Simulation summary

formula  symmetry  case  method  remark  highest optical phonon frequency at Γ [cm⁻¹]
trigonal GaZnRbBr6  P312  at the lattice parameters of RbZnInBr6  r2SCAN  without LO-TO splitting  202